First-principles data

According to r2SCAN on HSE06 geometries, Ge on Zr's site next to Ti on Zr's site in monoclinic ZrO2 (P21/c) (charge +1, spin 1/2, about C1 symmetry, nucleus: O with 3 Zr at 2.12 to 2.22 Å and 1 Ti at 2.37 Å, 2.51 Å from the atom with the most spin) (remark: a lower, rearranged state exists; in a test radical the isotropic part was over 25% off the all-electron value) has an a_iso(¹⁷O) of -6.35 MHz and a ¹⁷O anisotropic hfi parameter (A∥ − a)/2 of -4.09 MHz.
At the r2SCAN on HSE06 geometries level, Zr on Hf's site next to interstitial Cu in monoclinic HfO2 (P21/c) (charge +2, spin 1/2, about C1 symmetry, nucleus: O with 1 Cu at 1.90 Å and 3 Hf at 2.14 to 2.20 Å, 1.9 Å from the atom with the most spin, the higher in isotropic coupling's size of 2 such) (remark: in a test radical the isotropic part was over 25% off the all-electron value) shows an a_iso(¹⁷O) of -36.2 MHz and a ¹⁷O anisotropic hfi parameter (A∥ − a)/2 of -18.6 MHz.
At the HSE06 level, Ga on Al's site next to Y on Al's site in α-Al2O3 (R-3c) (charge -1, spin 1/2, about C1 symmetry, nucleus: O with 3 Al at 1.83 to 1.97 Å and 1 Ga at 1.88 Å, 1.88 Å from the atom with the most spin) (remark: this charge is never the stable one) shows an a_iso(¹⁷O) of -59.2 MHz, a ¹⁷O anisotropic hfi parameter (A∥ − a)/2 of -5.82 MHz, a ¹⁷O quadrupolar coupling constant CQ of 2.39 MHz, an asymmetry of the EFG tensor of 0.48, a local spin population from Voronoi analysis of 0.035 electrons and a local s-channel spin population (PAW-sphere projection) of 0.006 electrons.
At the HSE06 level, an Au dopant on a Hf site (Au_Hf) in ordered Hf0.5Zr0.5O2 (Pc) (polar orthorhombic phase, Hf and Zr in alternate (001) planes, charge 0, spin 1/2, about C1 symmetry, nucleus: O with 2 Zr at 2.06 to 2.13 Å and 1 Au at 2.20 Å, with the most spin) shows an a_iso(¹⁷O) of -69.7 MHz, a ¹⁷O anisotropic hfi parameter (A∥ − a)/2 of -73.9 MHz, a ¹⁷O quadrupolar coupling constant CQ of -9.31 MHz, an asymmetry of the EFG tensor of 0.32, a local spin population from Voronoi analysis of 0.448 electrons and a local s-channel spin population (PAW-sphere projection) of 0.012 electrons.
According to PBEsol on HSE06 geometries, an Au dopant on a Ga site (Au_Ga) in monoclinic gallia (charge +1, spin 1/2, on the Ga site with 6 O at a mean 2.00 Å, about C1 symmetry, nucleus: O with 3 Ga at 1.92 to 2.15 Å and 1 Au at 2.03 Å, 2.03 Å from the atom with the most spin) has an a_iso(¹⁷O) of -12.8 MHz, a ¹⁷O anisotropic hfi parameter (A∥ − a)/2 of -5.31 MHz, a ¹⁷O quadrupolar coupling constant CQ of -5.46 MHz and a local spin population from Voronoi analysis of 0.029 electrons.
According to DD-PBE0 on HSE06 geometries, a Cu–Li defect pair (Cu_Zn–Li_i) in B4 zinc(II) oxide (charge +1, spin 1/2, about C1 symmetry, nucleus: O with 1 Cu at 1.89 Å and 3 Zn at 1.98 to 2.04 Å, 1.89 Å from the atom with the most spin) has an a_iso(¹⁷O) of -23.5 MHz, a ¹⁷O anisotropic hfi parameter (A∥ − a)/2 of -13.7 MHz, a ¹⁷O quadrupolar coupling constant CQ of -1.51 MHz and a local spin population from Voronoi analysis of 0.077 electrons.